* Mg4Pt2InAl (P-6m2): r²SCAN absorption of a small sphere in water (400 to 700 nm) 21 μm²/μm³, absorption of a small sphere in water (700 to 1350 nm) 6.4 μm²/μm³
* Mg3Sc4S8 (C2/m): r²SCAN absorption of a small sphere in water (400 to 700 nm) 2.5 μm²/μm³, absorption of a small sphere in water (700 to 1350 nm) 20 μm²/μm³
* La2Au3Si3 (Pmmn): r²SCAN absorption of a small sphere in water (400 to 700 nm) 15 μm²/μm³, absorption of a small sphere in water (700 to 1350 nm) 6.4 μm²/μm³
* Zn3Ga2Al3 (Cmcm): r²SCAN absorption of a small sphere in water (400 to 700 nm) 4.5 μm²/μm³, absorption of a small sphere in water (700 to 1350 nm) 1.5 μm²/μm³
* ordered Mg0.8Zn0.2Pt (P4/mmm): r²SCAN absorption of a small sphere in water (400 to 700 nm) 19 μm²/μm³, absorption of a small sphere in water (700 to 1350 nm) 5.1 μm²/μm³
* Zr6MnSe2 (P-62m): r²SCAN absorption of a small sphere in water (400 to 700 nm) 14 μm²/μm³, absorption of a small sphere in water (700 to 1350 nm) 4.2 μm²/μm³
* Mg2PtIn8 (P4/mmm): r²SCAN absorption of a small sphere in water (400 to 700 nm) 5.8 μm²/μm³, absorption of a small sphere in water (700 to 1350 nm) 1.7 μm²/μm³
* Mg6ZnCrO8 (P4/mmm): r2SCAN+U absorption of a small sphere in water (400 to 700 nm) 0.90 μm²/μm³, absorption of a small sphere in water (700 to 1350 nm) 13 μm²/μm³
* SrCu2GaSi (Imm2): r²SCAN absorption of a small sphere in water (400 to 700 nm) 18 μm²/μm³, absorption of a small sphere in water (700 to 1350 nm) 6.4 μm²/μm³
* MgIn2Ga2 (P4/mbm): r²SCAN absorption of a small sphere in water (400 to 700 nm) 4.9 μm²/μm³, absorption of a small sphere in water (700 to 1350 nm) 1.4 μm²/μm³
* YHf3Zr2N6 (C2/m): r²SCAN absorption of a small sphere in water (400 to 700 nm) 56 μm²/μm³, absorption of a small sphere in water (700 to 1350 nm) 2.0 μm²/μm³
* Nb6NiSn2 (P-62m): r²SCAN absorption of a small sphere in water (400 to 700 nm) 12 μm²/μm³, absorption of a small sphere in water (700 to 1350 nm) 3.9 μm²/μm³